First-principles data

In experiments on Ti (P63/mmc), the density is 4.5 g/cm³ (wire) and the cohesive energy is 4.855 eV per atom. According to DFT-r2SCAN, Ti (Fm3̄m) has a density of 4.55 g/cm³, a cohesive energy of 4.60 eV per atom and a DOS(E_F) of 1.426 per eV per atom.

At the DFT-r2SCAN level, NaCaBi₂ (P4/mmm) shows a density of 6.84 g/cm³, an E_compound − E_competing phases of 15 meV per atom, a cohesive energy of 2.58 eV per atom and a DOS(E_F) of 0.27 per eV per atom.

At the r2SCAN+rVV10 level, NiRu₁₁O₄₈ (P1) shows a density of 3.76 g/cm³, an E_compound − E_competing phases of 197 meV per atom and a cohesive energy of 4.15 eV per atom.

At the r2SCAN+rVV10 level, Pd5GeSb (P4/mmm) shows a density of 10.76 g/cm³, an E_compound − E_competing phases of 22 meV per atom, a cohesive energy of 4.62 eV per atom and a DOS(E_F) of 0.37 per eV per atom.